First-principles data

compound & space group & case & functional & result \\
\hline
Ta₄ZrC₅ & C2/m & - & PBEsol & bulk modulus 321 GPa \\
Hg₄Ca₃Sr₂Ba & Pm & - & PBEsol & formation energy -0.5 eV per atom \\
AgNaCl₂ & P4/mmm & - & LDA & computed band gap 0.9 eV \\
B2 AlNi (110) surface & Pm3̄m & 6.1 Å thick layer & SevenNet-l3i5 (machine-learned potential) & surface energy 1.5 J/m² \\